Calculated properties

Task: estimate the HSE06 result for the (010) surface of Al$_3$PAs$_2$ (space group Cmc2$_1$, #36) (10.3 Å thick film).
Answer: theoretical band gap 2.31 eV

Q: What does r2SCAN+D3(BJ) give for a Ge atom occupying an O lattice site in AgNCO (space group P2$_1$/m, #11) (1-in-8 replacement)?
A: The total spin moment per cell is 2 Bohr magnetons.

Task: estimate the SOGGA result for the (100) surface of Pd-Cu-In compound Pd$_8$Cu$_2$In (space group C2/m, #12) (19.8 Å thick film).
Answer: E$_{vac}$ − E$_F$ 4.82 eV

Q: What does SevenNet-l3i5 (machine-learned potential) give for the (010) surface of TbTaO4 (space group C2/c) (10.9 Å film)?
A: The γ$_{surf}$ is 1.21 J/m2.

Q: What does r2SCAN+rVV10 give for a two-dimensional (2D) nanosheet of lead tin selenide (Pb$_5$SnSe$_6$) (space group Amm2, #38) (2 layers thick)?
A: The cleavage energy E$_{cl}$ is 0.49 J/m2.

Q: What does HSE06 give for the neutral vanadium vacancy in hafnium niobium vanadium nitride (Hf$_2$NbVN$_4$) (space group Cm, #8) (32-atom supercell)?
A: The mean density of states in a window of roughly ±0.4 eV centred on E$_F$ is 0.170 states/eV per atom.

Q: What does r²SCAN give for CuAlSTe (space group Cc) (remark: doubtful)?
A: The electron effective mass m* is 0.25 mₑ.

Q: What does PET-MAD-S 1.6 (machine-learned potential) give for calcium gold phosphide (CaAu$_4$P$_2$) (space group P4$_2$/mnm, #136)?
A: The K$_0$ is 92 GPa.

Task: estimate the HSE06 result for the neutral Pd vacancy (next to 3 Lu and 6 Sn) in Lu-Pd-Sn compound LuPdSn (space group P31m, #157) (supercell size: 27 atoms, reference: pure elements) (remark: doubtful: it includes the strain energy of another functional's geometry).
Answer: formation energy E$_f$ 2.36 eV

Task: estimate the r2SCAN+SOC result for the (110) surface of Ba4CaAg (space group P4/mmm) (8.7 Å film) (remark: doubtful: it includes the strain energy of another functional's geometry).
Answer: γ$_{surf}$ 0.36 J/m2

Task: estimate the MS0 result for the (100) surface of TaIrO4 (space group C2/m) (17.8 Å film).
Answer: E$_{vac}$ − E$_{CBM}$ 5.35 eV

Q: What does optB88-vdW give for a Sn atom occupying a Zr lattice site (next to 2 C and 4 N) in ZrHfCN (space group P4mm, #99) (1-in-12 replacement)?
A: The mean density of states in a window of roughly ±0.4 eV centred on E$_F$ is 0.237 states/eV per atom.

Task: estimate the GGA-PBEsol result for the (100) surface of Mn3Fe4 (space group I4mm) (3.7 Å film) (remark: doubtful).
Answer: mean nearest-neighbour (NN) spacing 2.352 Å, extent of the slab's atomic coordinates along the surface normal 3.214 Å and shortest interatomic distance d$_{min}$ 2.235 Å

Q: What does GGA-PBEsol give for the Ta-Pt compound Ta$_3$Pt$_4$ (space group I4/mmm, #139)?
A: The lowest zone-center optical phonon frequency (negative if imaginary) is 71.61 cm-1.

Q: What does HSE06 give for V2Pd5 (space group C2/c)?
A: The theoretical band gap is 0.00 eV.

Task: estimate the r²SCAN result for the (110) surface of Ta-Ru-Al compound Ta$_3$Ru$_4$Al (space group P4/mmm, #123) (4.3 Å thick film).
Answer: γ$_{surf}$ 2.40 J/m2

Task: estimate the vdW-DF3-opt1 result for a Ga atom occupying a Si lattice site in cobalt copper silicide (Co$_2$CuSi$_2$) (space group P4/mbm, #127) (1-in-12 replacement).
Answer: mean density of states in a window of roughly ±0.4 eV centred on E$_F$ 0.354 states/eV per atom

Task: estimate the GGA-PBEsol result for a W atom occupying a Mn lattice site in rocksalt manganese mononitride (space group Fm$\bar{3}$m, #225) (1-in-16 replacement) (remark: not the ground state).
Answer: mean density of states in a window of roughly ±0.4 eV centred on E$_F$ 0.636 states/eV per atom, spin polarization near E$_F$ -18.66 %, total spin moment per cell 39.05 Bohr magnetons and largest atomic spin magnetic moment 2.437 Bohr magnetons

Q: What does PET-OMat-S (machine-learned potential) give for the (100) surface of SrCu2Si2 (space group I4/mmm) (8.3 Å film)?
A: The γ$_{surf}$ is 0.99 J/m2.

Q: What does HSE06 give for the (100) surface of strontium palladium manganese germanide (SrPdMnGe$_2$) (space group I$\bar{4}$m2, #119) (4.3 Å thick film)?
A: The net magnetization is 0.76 μB per atom.

Task: estimate the HSE06 result for Ni2Cu13 (space group P-1).
Answer: mean density of states in a window of roughly ±0.4 eV centred on E$_F$ 0.254 states/eV per atom

Task: estimate the GGA-PBEsol result for a neutral Sb-on-Ag antisite (site 5 of 6) in Ag11CuSn3Sb (space group Pmm2) (32-atom cell, from the pure elements).
Answer: formation energy E$_f$ 1.06 eV

Q: What does HSE06 give for calcium magnesium oxide (CaMg$_3$O$_4$) (space group Cmmm, #65)?
A: The theoretical max. energy gap near E$_F$ is 5.826 eV and the theoretical HOMO-LUMO energy gap ΔE$_{HL}$ is 5.826 eV.

Q: What does WC give for barium copper oxide (BaCuO$_4$) (space group P$\bar{1}$, #2)?
A: The theoretical band gap is 0.65 eV.